the reaction CH3CH(CH3)OH* → CH3CH(CH2)OH* + H* on Ru(0001) precovered with 1.9 (MeCp) per nm² (1.59 nm² cell) was studied in optB88-vdW//rev-vdW-DF2 (remark: the same calculation in rev-vdW-DF2 missed its lab check on clean surfaces' barriers), where its activation barrier from the adsorbed reactant equals 0.88 eV.
Within DFT-HSE06, the complex formed by oxygen-site fluorine and magnesium-site scandium in MgO (charge +1, spin 1/2, about C2v symmetry, nucleus: O with 5 Mg at 2.04 to 2.13 Å and 1 Sc at 2.20 Å, 2.2 Å from the atom with the most spin, mean of 2 alike) is found to have a principal ¹⁷O hyperfine value (smallest in size) of 4.82 MHz, a principal ¹⁷O hyperfine value (middle in size) of 5.39 MHz, a principal ¹⁷O hyperfine value (largest in size) of -9.23 MHz and a core-polarization part of the isotropic ¹⁷O hyperfine coupling of 2.44 MHz.
Within BEEF-vdW on rescaled rev-vdW-DF2 geometries, H in place of one Ti atom 2.2 Å below the Ti(0001) surface (H sits at the side of the vacancy, whose formation is included) (remark: the same calculation in rev-vdW-DF2 missed its lab check on pure metals; magnetic, but relaxed without spin; a whole plane shifted sideways, so it may depend on the slab's size; metastable, as a structure with a displaced host atom lies over 1 eV lower) is found to have a substitution energy (H taken from gaseous ½ H2, Ti returned to solid Ti) of 1.43 eV and a segregation energy (from the like site 4.5 Å deep, negative if this site is favored) of -0.13 eV.
Within r²SCAN ΔSCF on r²SCAN+rVV10 geometries, a C atom (in C12H10Co2O6; bonded to H, 2 C and 2 Co) of reacted dicobalt hexacarbonyl tert-butylacetylene (rearranged) on pristine AlN (10-10) facet (surface concentration Γ = 0.59 nm⁻²) (remark: not checked against measurements; other products may be lower) is found to have an initial-state part of the C 1s shift (relative to C bonded to H, C and 2 Co in gaseous CCTBA) of 0.92 eV.
Within PBEsol on rescaled r²SCAN geometries, a freestanding 1-nm-thick (11-20)-oriented thin film of Al3Ni2 (space group P-3m1, No. 164) (number of atomic layers: 5, T: 300 K, transport axis: [1-100]) (remark: not checked against measurements) is found to have a ballistic conductance per width of 7.74 G₀/nm, a ballistic conductance per cross-sectional area of 0.600 ×10¹⁵ S/m², a ratio to the bulk's ballistic conductance per area of 0.991 and a ratio to the bulk's conductivity (at the same constant relaxation time) of 0.615.
the gas-phase dissociative ionization e⁻ + Mg(OH)(dmap) → Mg(OH) + dmap⁺ (rearranged) + 2 e⁻ (dmap: 1-dimethylamino-2-propoxo) was studied in B2GP-PLYP-D3(BJ)//ωB97X-D3(BJ) (remark: not checked against measurements), where its thermochemical threshold energy at 0 K equals 9.16 eV.
F⁻ attack on a SiH2(GeH3)-GeH3 cluster representing SiGe with Si–Ge bond rupture in aqueous medium (microsolvated by 6 extra waters, 1 mol/L etchant, associative route) was studied in LC-ωPBE-D3(BJ)/SMD//B3LYP-D4 (remark: this method missed its lab check; no saddle was found, so a constrained structure stands in for it), where its Gibbs energy of the second transition state relative to the separated reactants (Si-Ge breaks, 25 °C) equals 92.0 kJ/mol and its Gibbs energy of the third transition state relative to the separated reactants (Si-O forms, 25 °C) equals 93.4 kJ/mol.
The mean spectrum of 8 random O atoms in a-InZnO (In:Zn = 5:1) (pristine, quenched model 4, 1 eV broadening, energies calibrated against the measured ZnO peak) was studied in r²SCAN with half a core hole (remark: not checked against measurements; a learned potential made the glass), where its peak cross-section of the O K-edge absorption (1st of 2 peaks) equals 1.06 Mb and its peak cross-section of the O K-edge absorption (2nd of 2 peaks) equals 0.87 Mb.
SiH2CH3 adsorbed on Si-terminated tetragonal MoSi2(112) precovered with 4.0 N(CH3)2 per nm² (1.24 nm² cell) was studied in rev-vdW-DF2, where its net Bader charge on the adsorbate equals -0.02 e, its work function change on adsorption equals 0.03 eV and its highest harmonic wavenumber of the adsorbate equals 3041 cm-1.
cleavage of Ge-O in Ge(OH)F2-OSiH3 by aqueous H2O2, keeping the H2O2 O-O bond, cluster model of the SiGe oxide (microsolvated by 3 extra waters, 1 mol/L etchant, associative route) was studied in ωB97M-V/C-PCM//B3LYP-D4 (remark: this method missed its lab check), where its Gibbs energy of the reactant complex relative to the separated reactants (25 °C) equals 26.8 kJ/mol, its Gibbs energy of the first intermediate relative to the separated reactants (adduct, 25 °C) equals 11.9 kJ/mol, its Gibbs energy of the second intermediate relative to the separated reactants (adduct, 25 °C) equals 19.6 kJ/mol, its Gibbs energy of the third transition state relative to the separated reactants (Ge-O forms, 25 °C) equals 31.5 kJ/mol, its Gibbs energy of the third intermediate relative to the separated reactants (adduct, 25 °C) equals 18.8 kJ/mol and its Gibbs energy of the fourth transition state relative to the separated reactants (H transfer, 25 °C) equals 23.5 kJ/mol.
Within transition-state theory on r²SCAN+rVV10, one HCl molecule in TiSi2O6 with an amorphous structure (at one cell's bottleneck, in a ring of 1 Ti, 7 Si and 8 O atoms, centred 1.76 Å from the nearest atom of the undisturbed glass, closest contact H to O 1.69 Å) (remark: not checked against measurements; a learned potential made the glass; bonds of the glass change; may hold only below about 10^5 Pa; for the intact gas, which may also react with the glass; counted from a lower form of the glass; uncertain by an order of magnitude or more; a real film may be far more permeable) is found to have a log10 of the permeability in mol/(m s Pa) (that cell's, dilute gas, 25 °C) of -55.0.
Within PBE0-D3(BJ)/SMD//B3LYP-D4 with no outer waters and a literature proton hydration energy, aqueous [CeF5(H2O)2]⁻ ⇌ [CeF5(OH)]²⁻ + H2O + H⁺ (remark: the same calculation in ωB97M-V/SMD missed its lab check; the method's mean absolute error on like measurements is 4.1 log units) is found to have a pKa at 25 °C of 9.0.